Computed values

Within DFT (r2SCAN), an O atom (bonded to 2 In and 2 Zn; 3.18 Å from the defect) at an O vacancy holding one H (charge +1; as H on metal; the missing O was bonded to 2 Ga and 1 Zn; nearest metals Ga at 1.9 Å, Zn at 2.4 Å, Ga at 2.9 Å, Ga at 3.0 Å and In at 3.5 Å) in amorphous InGaZnO4 (remark: not checked against measurements; a learned potential made the glass; without the cell's charged background, about 0.2 eV higher per unit of positive charge; with the core hole its sign may differ) is found to have an O 1s binding energy shift in the initial-state approximation, relative to the O mean in the pristine film of -0.72 eV and an initial-state O 1s core-level binding energy shift relative to the same atom in the defect-free structure of -0.01 eV.